Calculated properties

an independent-particle absorption spectrum (r2SCAN, shifted to G0W0's gap) run on LuAG (Lu3Al5O12), gap: G0W0, wavelength: 193, thickness: 500 finished: theoretical optical absorption edge minus bandgap = 0.56 eV, refractive index at a wavelength of 193 nm = 1.92, optical birefringence at 193 nm = 0.000 [lab value: refractive index = 1.84 (garnet, single crystal, at 633 nm)]